{"compound": "tetragonal Ga3Nb", "space_group": "I4/mmm", "method": "HSE06", "calculated Eg [eV]": 0.00}